Calculated properties

At the PBEsol+DMFT level, tetragonal Co2CuAl (P4/mmm) shows a max. long-lived d moment (PM state) of 0.688 μ_B, a largest instantaneous d-shell magnetic moment of 1.497 μ_B and a mass enhancement factor of 2.152. According to PET-OMat-S (machine-learned potential), orthorhombic AgCu2Al4 (Cmmm) has a formation energy from the elements of -0.07 eV atom⁻¹. At the r2SCAN+D3(BJ) level, monoclinic C8H4N2 (P21/c) (at 1.5 GPa) shows a m_h* (harmonic average over directions) of 1.421 m0. At the MN12-L level, rhombohedral Mg4Pt2Ag (R-3m) (-2.4% biaxial strain in the (0001) plane, other dimensions held) shows a near-Fermi-level density of states (DOS, window half-width ≈ 0.2 eV) of 0.352 states/eV per atom.